Calculated properties

Task: estimate the r²SCAN result for osmium diffusion via vacancies in TaSi$_2$ (tantalum disilicide) (P6$_2$22, no. 180) (replacing tantalum, with a tantalum-site vacancy as its partner).
Answer: osmium Bader net charge in the minimum-energy state -1.09 e, magnetic moment of the osmium atom in the minimum-energy configuration 0 Bohr magnetons, relaxation volume in the lowest-energy state -10.3 Å^3, nearest osmium-silicon separation in the lowest-energy state 2.55 Å and nearest osmium-tantalum separation in the lowest-energy state 3.21 Å